formula & space group & system & method & atomic volume [Å^3/atom] \\
\hline
Ti4VIn3 & I4/mmm, No. 139 & +3% uniaxial strain along [100] & hybrid DFT (HSE06) & 17.9 \\